a-In-Zn-O (cation ratio In:Zn = 1:3), Zn atom (bonded to 4 O; 3.64 Å from the defect) at an O vacancy holding two H (charge 0; as two H on metals; the missing O was bonded to 1 In and 3 Zn; nearest metals Zn at 1.9 Å, Zn at 2.1 Å, Zn at 2.2 Å, In at 2.3 Å and Zn at 3.0 Å); r2SCAN (remark: not checked against measurements; a learned potential made the glass; with the core hole its sign may differ); initial-state contribution to the Zn 1s binding energy shift from the average over Zn atoms in the defect-free film: -0.32 eV; initial-state ΔBE(Zn 1s) vs. the same atom without the defect: -0.07 eV
amorphous InGaZnO4 generated with a cooling rate of 3 K/ps, Zn atom (bonded to 4 O; 2.78 Å from the defect) at an O vacancy holding one H (charge -1; as H on metal; the missing O was bonded to 1 Ga and 3 Zn; nearest metals Zn at 2.0 Å, Ga at 2.0 Å, In at 2.1 Å, Zn at 2.8 Å and Ga at 2.9 Å); r2SCAN (remark: not checked against measurements; a learned potential made the glass; metals trap two of the electrons, and in HSE06 such forms are almost never as stable as charge +1; without the cell's charged background, about 0.2 eV higher per unit of positive charge; with the core hole its sign may differ); initial-state contribution to the Zn 1s binding energy shift from the average over Zn atoms in the defect-free film: 0.56 eV; initial-state ΔBE(Zn 1s) vs. the same atom without the defect: 0.37 eV